{"formula": "Sr2Ag4ZnAl3", "sg": "P-4m2", "xc": "HSE", "DOS within ~0.4 eV of EF [states/eV per atom]": 0.454}
{"formula": "Sn2PtSe6", "sg": "P-31m", "case": "sheet, 4 layers", "xc": "rVV10", "energy of cleavage [J/m2]": 0.39}
{"formula": "Ta2W5", "sg": "R-3m", "xc": "GGA-PBEsol", "atomic volume [Å^3/atom]": 16.1}
{"formula": "Fe5Rh", "case": "(100) film, about 13 Å thick, with Os for the outermost Fe", "xc": "TM", "magnetic moment [Bohr magnetons per atom]": 1.65}
{"formula": "MnPd6Ni", "sg": "P4/mmm", "case": "Cu(Ni), 1 in every 4 substituted", "xc": "DFT-LDA", "DOS within ~0.4 eV of EF [states/eV per atom]": 1.342, "spin polarisation near the Fermi level [%]": -9.32, "largest local spin magnetic moment μ_spin [Bohr magnetons]": 3.800}
{"formula": "MgNi2Ga", "sg": "P4/mmm", "case": "(110) surface, 6.2 Å film", "xc": "HSE", "remark": "doubtful: it includes the strain energy of another functional's geometry", "specific surface energy [J/m2]": 1.30}
{"formula": "TiCo2Al2", "sg": "I4/mmm", "case": "Pb(Al), 1 in every 10 substituted", "xc": "GGA-PBEsol", "DOS within ~0.4 eV of EF [states/eV per atom]": 0.932, "spin polarisation near the Fermi level [%]": -29.28, "total spin magnetic moment of the cell [Bohr magnetons]": 13.36, "largest local spin magnetic moment μ_spin [Bohr magnetons]": 1.377}
{"formula": "In2Al3P2As3", "sg": "Cm", "case": "V(Al)^{0} (next to 2 As and 2 P), 30-site supercell, all Δμ = 0 relative to the elemental phases", "xc": "r²SCAN", "remark": "doubtful", "E_f [eV]": 4.87}
{"formula": "Ta2MoS5Se", "case": "V(Se)^{0} in a sheet, 36-site supercell", "xc": "GAM", "remark": "doubtful", "E_vac − EF [eV]": 5.44}
{"formula": "Sc3PdAg2", "sg": "P4/mmm", "xc": "r²SCAN", "atomic volume [Å^3/atom]": 19.2}
{"formula": "La2Rh2Zn", "case": "(001)-oriented film, around 12 Å in thickness, indices relative to the ordered structure's axes", "xc": "DFT-LDA", "DOS within ~0.2 eV of EF [states/eV per atom]": 0.643}
{"formula": "La3Rh2In2Ga", "sg": "Amm2", "xc": "HSEsol", "calculated band-gap energy [eV]": 0.00}